Simulation summary

When Sr2AuAl (R3m) (fixed Sr2PdAl cell) is calculated with GGA-PBEsol, the resistivity from phonons at 300 K (in the basal plane) is 44.37 μΩ cm, the resistivity from phonons at 300 K (along c) is 76.31 μΩ cm, the electron-phonon coupling constant λ is 0.519 and the electrons' mean free path at 300 K is 3.947 nm.

We ran GGA-PBEsol on VSiSb (P4/nmm) (remark: doubtful) and found that its resistivity from phonons at 300 K (in the basal plane) is 20.16 μΩ cm, its resistivity from phonons at 300 K (along c) is 24.45 μΩ cm, its electron-phonon coupling constant λ is 0.071 and its electrons' mean free path at 300 K is 21.44 nm.

When Ru4PtAl5 (P4/mmm) is calculated with r²SCAN, the resistivity from phonons at 300 K (in the basal plane) is 9.910 μΩ cm, the resistivity from phonons at 300 K (along c) is 19.23 μΩ cm, the electron-phonon coupling constant λ is 0.359 and the electrons' mean free path at 300 K is 8.685 nm.

When IrPt3 (I4/mmm) is calculated with r²SCAN, the resistivity from phonons at 300 K (in the basal plane) is 12.72 μΩ cm, the resistivity from phonons at 300 K (along c) is 21.02 μΩ cm, the electron-phonon coupling constant λ is 0.586 and the electrons' mean free path at 300 K is 4.204 nm.

When SrTaIr2Al (I-4m2) (fixed SrHfIr2Al cell) is calculated with r²SCAN, the resistivity from phonons at 300 K (in the basal plane) is 44.97 μΩ cm, the resistivity from phonons at 300 K (along c) is 57.40 μΩ cm, the electron-phonon coupling constant λ is 0.442 and the electrons' mean free path at 300 K is 4.057 nm.

When Au2Al (phase not stated) is measured, the resistivity is 13.1 μΩ cm. We ran GGA-PBEsol on Au2Al (P-62m) (remark: doubtful) and found that its resistivity from phonons at 300 K (in the basal plane) is 16.58 μΩ cm, its resistivity from phonons at 300 K (along c) is 31.53 μΩ cm, its electron-phonon coupling constant λ is 0.739 and its electrons' mean free path at 300 K is 7.522 nm.

When ZrIrIn5 (P4/mmm) is calculated with r²SCAN, the resistivity from phonons at 300 K (in the basal plane) is 23.77 μΩ cm, the resistivity from phonons at 300 K (along c) is 46.34 μΩ cm, the electron-phonon coupling constant λ is 0.614 and the electrons' mean free path at 300 K is 5.888 nm.

When Ta2V2C3 (R3m) is calculated with r²SCAN (remark: doubtful), the resistivity from phonons at 300 K (in the basal plane) is 110.2 μΩ cm, the resistivity from phonons at 300 K (along c) is 182.2 μΩ cm, the electron-phonon coupling constant λ is 0.626 and the electrons' mean free path at 300 K is 3.624 nm.

When NiCuZnAl (P4mm) (on the lattice of PdCuZnAl) is calculated with GGA-PBEsol, the resistivity from phonons at 300 K (in the basal plane) is 9.016 μΩ cm, the resistivity from phonons at 300 K (along c) is 10.32 μΩ cm, the electron-phonon coupling constant λ is 0.409 and the electrons' mean free path at 300 K is 10.28 nm.

When ZrWGeSi3 (P4mm) (fixed TaWGeSi3 cell) is calculated with r²SCAN, the resistivity from phonons at 300 K (in the basal plane) is 20.34 μΩ cm, the resistivity from phonons at 300 K (along c) is 28.61 μΩ cm, the electron-phonon coupling constant λ is 0.561 and the electrons' mean free path at 300 K is 9.535 nm.

When Nb2RuMo2 (I4/mmm) is calculated with GGA-PBEsol, the resistivity from phonons at 300 K (in the basal plane) is 28.20 μΩ cm, the resistivity from phonons at 300 K (along c) is 42.04 μΩ cm, the electron-phonon coupling constant λ is 0.729 and the electrons' mean free path at 300 K is 3.798 nm.

We ran r²SCAN on HfNi6Al (P-6m2) and found that its resistivity from phonons at 300 K (in the basal plane) is 42.13 μΩ cm, its resistivity from phonons at 300 K (along c) is 20.99 μΩ cm, its electron-phonon coupling constant λ is 0.220 and its electrons' mean free path at 300 K is 8.782 nm.

When ordered Hf0.5Zr0.5Rh3 (P4/mmm) (fixed HfNbRh6 cell) is calculated with r²SCAN, the resistivity from phonons at 300 K (in the basal plane) is 10.26 μΩ cm, the resistivity from phonons at 300 K (along c) is 9.984 μΩ cm, the electron-phonon coupling constant λ is 0.308 and the electrons' mean free path at 300 K is 9.364 nm.

We ran r²SCAN on PtAl4 (R-3m) and found that its resistivity from phonons at 300 K (in the basal plane) is 7.205 μΩ cm, its resistivity from phonons at 300 K (along c) is 7.219 μΩ cm, its electron-phonon coupling constant λ is 0.444 and its electrons' mean free path at 300 K is 14.25 nm.

When Pd5Zn (P-62m) is calculated with r²SCAN, the resistivity from phonons at 300 K (in the basal plane) is 21.02 μΩ cm, the resistivity from phonons at 300 K (along c) is 36.83 μΩ cm, the electron-phonon coupling constant λ is 0.247 and the electrons' mean free path at 300 K is 7.385 nm.

We ran r²SCAN on HfZrCN (P-6m2) and found that its resistivity from phonons at 300 K (in the basal plane) is 43.50 μΩ cm, its resistivity from phonons at 300 K (along c) is 25.20 μΩ cm, its electron-phonon coupling constant λ is 0.527 and its electrons' mean free path at 300 K is 5.786 nm.